{"formula": "InGaZnO₄ (amorphous)", "case": "O atom (bonded to 2 In, 1 Ga and 1 Zn; 3.93 Å from the defect) at an O vacancy (charge +2; the missing O was bonded to 2 In and 1 Zn; nearest metals In at 2.0 Å, In at 2.1 Å, Zn at 2.8 Å, Zn at 3.5 Å and Ga at 3.6 Å)", "xc": "r²SCAN", "remark": "not checked against measurements; a learned potential made the glass; includes a lasting rearrangement of the glass; without the cell's charged background, about 0.2 eV higher per unit of positive charge; with the core hole its sign may differ", "initial-state O 1s core-level binding energy shift relative to the O average in the defect-free film [eV]": -0.56, "O 1s binding energy shift without final-state effects, relative to the same atom in the absence of the defect [eV]": -0.20}